a shorted capacitor of polar (Pca21) Hf0.5Zr0.5O2 (111) between Ru(0001) electrodes, 4 cation planes thick, ordered alloy, hcp Ru strained to fit the film, abrupt single-domain model, polarization counted from cubic fluorite, at the interface that the polarization points away from; r2SCAN+rVV10 (remark: not checked against measurements); area-normalised count of contacts from film oxygen to electrode ruthenium 11.0 per nm²; shortest distance from a film oxygen atom to an electrode ruthenium atom 1.98 Å; mean contact distance d(O_film–Ru_electrode) 2.18 Å; area-normalised count of contacts from film zirconium to electrode ruthenium 17.7 per nm²; shortest distance from a film zirconium atom to an electrode ruthenium atom 2.98 Å; mean contact distance d(Zr_film–Ru_electrode) 3.45 Å